Calculated properties

| Compound | Space group | Case | Method | Remark | Result |
|---|---|---|---|---|---|
| ordered Ge0.5Si6.5C | No. 8 | neutral silicon vacancy (V_Si) (site 8 of 10), simulation box of 32 atoms | SG4 | - | electronic density of states near the Fermi level (within about 0.4 eV) 0.182 states/eV per atom |
| Pd2Sn | Pnma | W substituting for Sn, 1 in 8 | rev-vdW-DF2 | doubtful: it includes the strain energy of another functional's geometry | substitution energy 2.12 eV |
| CoNiCuAl2 | P3m1 | neutral Cu vacancy, 30-atom cell, from the pure elements | DFT-LDA | doubtful: it includes the strain energy of another functional's geometry | formation enthalpy 1.94 eV |
| Cu2CdSiO4 | No. 31 | - | DFT (PBEsol) | - | enthalpy of formation -1.35 eV per atom |
| CdP2 | Pna21 | Ni substituting for P (site 2 of 2), 1 in 16 | PBEsol+U | - | max. atomic spin moment m_s 0.796 μB |
| AsPN2F4 | No. 8 | - | HSE06+D3 | - | B_0 16 GPa |
| Ce2PtRh5B2 | No. 139 | - | r2SCAN meta-GGA | doubtful: it includes the strain energy of another functional's geometry | enthalpy of formation -0.77 eV per atom |
| VCu2Ni | No. 119 | - | r2SCAN meta-GGA | - | mass per unit volume 8.373 g/cm³; average nearest-neighbor distance ⟨d_NN⟩ 2.536 Å; average distance between Ni and its 12 nearest neighbours 2.552 Å; average distance between Cu and its 12 nearest neighbours 2.552 Å |
| Ni7Si | No. 225 | neutral carbon in an interstitial position (C_i), simulation box of 32 atoms | DFT (PBEsol) | - | electronic density of states near the Fermi level (within about 0.4 eV) 1.235 states/eV per atom; spin polarisation in the vicinity of the Fermi level -23.21 %; max. atomic spin moment m_s 0.446 μB |
| Pt2Ni3Cu | No. 123 | - | r2SCAN meta-GGA | - | computed VBM–CBM gap 0.00 eV |
| CaLa2Ru | No. 12 | (100)-oriented surface, slab thickness = 12.6 Å | r2SCAN+SOC | - | vacuum work function 2.70 eV |
| NbW3S5Se3 | No. 156 | neutral sulfur vacancy (V_S) (site 2 of 5), simulation box of 36 atoms | GAM | - | electronic density of states near the Fermi level (within about 0.4 eV) 0.245 states/eV per atom |
| ordered Sn0.5Ge0.125Si0.375 | No. 160 | neutral silicon vacancy (V_Si) (next to 4 Si), 32-atom cell, μ_i = μ_i(pure element) | r2SCAN meta-GGA | - | formation enthalpy 1.89 eV |
| Ir4CuGa3 | No. 139 | (100)-oriented surface, slab thickness = 8.5 Å | r2SCAN meta-GGA | - | vacuum work function 5.11 eV |
| MgYPt2 | No. 123 | - | r2SCAN meta-GGA | doubtful: it relaxed to a cell whose proportions differ from the given one's by over 8%; without LO-TO splitting | highest Γ-point phonon frequency 298 1/cm |
| ordered Sn0.5Ge0.0625Si0.4375 | No. 81 | neutral tin vacancy (V_Sn) (site 1 of 4), 32-atom cell, μ_i = μ_i(pure element) | DFT (PBEsol) | - | formation enthalpy 3.02 eV |